[DFT-PBEsol] LaGaSi [C2/m]: calculated E_g = 0.00 eV
[DFT-r2SCAN] Hg1 Pd1 Ti4 [P4/mmm], on the lattice of Zr4PdHg: calculated E_g = 0.00 eV
[optB88-vdW] Na2CaHfTe4 [P2/m]: calculated E_g = 0.27 eV
[N12-SX] Al1 B1 P2 [R3m], at 4.5 GPa: calculated E_g = 1.20 eV
[DFT-HSE06] Cd1 Mg2 O4 Zn1 [P-4m2], -1% uniaxial strain along [001]: calculated E_g = 2.94 eV
[revTPSS] Ga4 S1 Se3 [P63mc], -1.2% biaxial strain in the (0001) plane: calculated E_g = 1.42 eV
[HISS] Nb2 Si2 Ta1 [P4/mbm]: calculated E_g = 0.00 eV
[DFT-HSE06] C2 Nb4 P1 Si1 [P-6m2]: calculated E_g = 0.00 eV